Computed values

gas-phase silylation Cu(P(CH3)3)Cp + SiH4 → Cu(P(CH3)3)(SiH3) + CpH by PW6B95-D3(BJ)//ωB97X-D3(BJ) (remark: not checked against measurements) -> ΔrH(298 K) 83.6 kJ/mol
gas-phase reaction Al(OEt)3 → Al(OH)(OEt)2 + C2H4 by PBE0-D3(BJ) (remark: not checked against measurements) -> ΔH_rxn at 298 K 64.0 kJ/mol, reaction entropy ΔSr (298 K, 1 bar) 167 J/(mol K)